{"compound": "Cs2MoO2S2", "space_group": "P21/c", "method": "r²SCAN+rVV10", "Vzz at the Mo nucleus [×10²¹ V/m²]": -4.52, "asymmetry parameter of the electric field gradient at Mo": 0.97, "magnitude of the Mo quadrupole coupling constant [MHz]": 2.41, "highest Mo NQR frequency [MHz]": 0.639}
{"compound": "Ag2 Ca1 Sr1", "space_group": "Pmma", "method": "r²SCAN", "Vzz at the Sr nucleus [×10²¹ V/m²]": 0.28, "asymmetry parameter of the electric field gradient at Sr": 0.36, "magnitude of the Sr quadrupole coupling constant [MHz]": 2.07, "highest Sr NQR frequency [MHz]": 0.342, "Vzz at the Ca nucleus [×10²¹ V/m²]": 0.77, "asymmetry parameter of the electric field gradient at Ca": 0.56}
{"compound": "Cs2 F10 H4 V1", "space_group": "P2₁/c", "method": "r²SCAN+U", "Vzz at the Cs nucleus [×10²¹ V/m²]": 2.88, "asymmetry parameter of the electric field gradient at Cs": 0.64, "magnitude of the Cs quadrupole coupling constant [MHz]": 0.239, "highest Cs NQR frequency [MHz]": 0.049, "Vzz at the V nucleus [×10²¹ V/m²]": 7.32, "asymmetry parameter of the electric field gradient at V": 0.13}
{"compound": "Th3WN6", "space_group": "Cmc21", "method": "r²SCAN", "Vzz at the W nucleus [×10²¹ V/m²]": -32.0, "asymmetry parameter of the electric field gradient at W": 0.20}